DFT results

| Crystal | Symmetry | System | Theory | Density of states within about 0.4 eV of the Fermi level [states/eV per atom] |
|---|---|---|---|---|
| orthorhombic AgCu₂O₄ | Imma | -1% (010) biaxial strain | rSCAN | 0.435 |